Computed values

| crystal | space group | functional | V/N [Å³ per atom] |
|---|---|---|---|
| ZrTa₂C₃ | I4/mmm | PET-OMAD-S (machine-learned potential) | 11 |
| Hg₄Zn₂Se₃Te₂S | Cm | Stillinger-Weber (force field) | 27 |